First-principles data

With LC-ωPBE-D3(BJ)/SMD//B3LYP-D4, we obtain for Si–O bond cleavage in SiF3-OSiH3 (a cluster model of SiO2) by HF in aqueous solution (no further explicit waters, etchant at 1 mol/L, associative path) (remark: this method missed its lab check; no saddle was found, so a constrained structure stands in for it; in ωB97M-V/SMD it lies below a neighboring minimum, so is no barrier from that side) a Gibbs free energy of TS2 (Si–O bond cleavage) relative to the separated reactants at 25 °C of 22.6 kJ mol⁻¹.

With r2SCAN on HSE06 geometries, we obtain for Al on Hf's site next to W on Hf's site in monoclinic HfO2 in P21/c (charge 0, spin 1/2, about C1 symmetry, nucleus: O with 1 W at 1.99 Å and 2 Hf at 2.09 to 2.15 Å, 1.99 Å from the atom with the most spin) a ¹⁷O CQ of -2.76 MHz and a site spin magnetisation (Voronoi-cell integration) of 0.032 electrons.

Calculations on interstitial O near the interface of amorphous SiO2 on amorphous InGaZnO4 (5.1 Å into the amorphous InGaZnO4 from interface 1, bonded to 1 O at charge +2, bonded to 1 Ga + 1 In + 1 Zn at charge 0) with DFT (r2SCAN) (remark: one site in one model; a metastable level in HSE06; the glass itself may hold the carrier; includes a wider rearrangement of the stack; the defect moves or rebonds away from this site; its depth differs with its charge; the same calculation in HSE06 missed its lab check) yield a (+1/0) charge transition level above the VBM of amorphous InGaZnO4 of 0.46 eV.

With HSE06-D3(BJ)//r2SCAN+rVV10 with a CCSD(T) cluster correction, we obtain for the reaction SiH3(g) + Cl* → SiH3Cl(g) (abstraction by a radical) at a surface Sn atom next to Ge on Cl-covered Ge(001)-2×1 (2.56 nm² cell) (remark: not checked against measurements) an overall reaction energy, from separated reactants to separated products of -1.29 eV, an energy of reaction from isolated reactants to adsorbed products, before any product desorbs of -1.61 eV and an E_des of the gaseous product of 0.32 eV.

Calculations on vacancy-mediated migration of Sb in tantalum disilicide (TaSi2) in P6222 (on Si's site, paired with a vacancy of Si) with DFT (r2SCAN) (remark: this method missed its lab check) yield an activation energy for diffusion with a frozen-in vacancy concentration of 0.53 eV.

Calculations on the Y-Al pair (Y_Hf–Al_Zr) in HZO (HfZrO4) in Pc (polar orthorhombic phase, Hf and Zr in alternate (001) planes, charge -2, atom: O with 1 Al at 1.86 Å, 1 Zr at 2.09 Å and 1 Y at 2.30 Å, 1.9 Å from the defect) with HSE06 ΔSCF on r2SCAN geometries (remark: such values missed their lab check) yield an oxygen 1s core-electron binding energy minus its value at the same site in the defect-free lattice of -0.77 eV and a ΔEB(O 1s) relative to the perfect-crystal O site average of -1.00 eV.

Calculations on a free-standing (112) slab of tetragonal (P42/nmc) ZrO2 with 8 cation layers (indexed on a 3.6 × 3.6 × 5.2 Å cell, with 1 × (O replaced by 2 F) on each face per 37 Å² cell) with PBEsol on r2SCAN+rVV10 geometries (remark: not checked against measurements; the bare film is only metastable; it may have no barrier to the lower form; only metastable) yield an E(products) − E(reactants) per O replaced by 2 F when the clean slab reacts with HF and liberates H2O of -2.899 eV.

Calculations on the step MoO2Br2* + Zn* → MoO2Br* + ZnBr* on Mo(110) with a preadsorbed Zn coverage of 14.3 nm⁻² (1.12 nm² cell) with optB88-vdW//rev-vdW-DF2 (remark: the same calculation in rev-vdW-DF2 missed its lab check on clean surfaces' barriers; the top lies below the separated reactants or products) yield a transition-state energy relative to the separately adsorbed reactants of -0.06 eV.

With optB88-vdW//rev-vdW-DF2, we obtain for the reaction RhCl(PF3)2* → Rh(PF3)2* + Cl* on Rh(111) precovered with 5.1 C2H5 per nm² (1.57 nm² cell) (remark: the same calculation in rev-vdW-DF2 missed its lab check on clean surfaces' barriers; the barrier may be too high, as the path starts above the reactants' lowest state; no saddle was found on the path) an Ea along the proposed path (from the adsorbed reactant) of 0.29 eV, a maximum energy along the proposed reaction path, relative to the gas-phase reactant of -1.64 eV and an E_top − E_top(clean surface) for the proposed reaction path, both vs. gas phase of 1.69 eV.

With LAK on r2SCAN geometries, we obtain for a Zn atom (bonded to 4 O at 1.94 to 2.08 Å) in In-Ga-Zn oxide (amorphous, 1:3:6 metal atomic ratio) (defect-free, quenched sample 7) (remark: such values missed their lab check; a learned potential made the glass) a ⁶⁷Zn quadrupole coupling constant (C_Q) of 19.2 MHz.

With rev-vdW-DF2, we obtain for the band of the bend of OH bonded to Ga and In (the lower in wavenumber of 2 such; one mode per cell) at the reacting site before the step O-H* + Si(OEt)4 → O-Si(OEt)3* + EtOH on a-InGaZnO4 with 6.9 surface OH sites per nm² (1.2 nm² cell) (remark: not checked against measurements; one small patch, and a learned potential made the glass; less sure, as it couples to atoms that were held) an integrated IR absorption intensity per cell, polarised along the surface normal of 7.0 km/mol.

With ωB97M-V//r2SCAN+rVV10, we obtain for the reaction SiHCl(g) → SiHCl* (addition to dangling bonds; one Si atom bonds to the bare site) at a bare Si atom on otherwise H-terminated 3C-SiC(001)-(2×1) surface (a neighbouring Si bears H, 1.52 nm² cell) (remark: not checked against measurements) a reaction energy ΔE, separated reactants → product of -2.10 eV.

Calculations on the N-Ge pair (N_i–Ge_Ga) in wurtzite gallium nitride in P63mc (net spin 1 μB at charge +1 and 0 μB at charge 0) with DD-r2SCAN (remark: such barriers missed their lab check, and real ones can be far lower) yield a height of the crossing point above the initial-state minimum in the configuration coordinate diagram, electron capture at q = +1 of 0.35 eV, an Eb (Marcus), electron capture, q = +1 of 0.21 eV and a Marcus barrier for hole capture in charge state 0 of 0.51 eV.

With RPBE ΔSCF on r2SCAN+rVV10 geometries, we obtain for an F atom (bonded to Ir of the surface; one of 3 alike) of reacted ClF3 (split into Cl (on Ir) and 3 × F (on Ir)) on Ir(111), with a quarter layer of O in fcc hollows (2×2) (coverage 0.98 per nm²) (remark: not checked against measurements; other products may be lower) a ΔEB(F 1s) + Φ(adsorbate-free surface), relative to the average over 3 F bonded to Cl in gaseous ClF3 of -5.55 eV.

With DFT (PBEsol), we obtain for a kink in the step along [1-11] on the (110) surface of RuAl in Pm-3m (unreconstructed, from the vicinal (6 5 -2) surface with kinks 8.6 Å apart and terraces 8.0 Å wide, the sort of kink that has 0.5 fewer Al atoms than the crystal and its terraces would have) a total coordination deficit per kink relative to the straight step (r_cut = 3.09 Å) of 1.33.

Calculations on InAlP2 (P-4m2) with C on 12.5% of the In sites (1.4×10²¹ cm⁻³) (ordered alloy, periodic array of neutral dopants, at the undoped r2SCAN lattice, site symmetry m, no spin-orbit coupling) with LAK on r2SCAN geometries (remark: not checked against measurements; another form is close in energy, and other methods may prefer it) yield a change in energy on doping of the lowest minority-spin level arising from the splitting of the conduction band edge of -0.875 eV, a spectral weight carried by the lowest level split from the bottom of the conduction band, for minority spin of 13 %, a shift of the second-lowest minority-spin CBM-derived level upon doping of 0.029 eV, a spectral weight of the 2nd-lowest sublevel of the split CB edge for minority spin of 43 %, a doping-induced shift of the third-lowest level into which the conduction band edge splits, minority spin of 0.273 eV and a spectral weight of the third-lowest component of the split conduction band edge, spin minority of 7 %.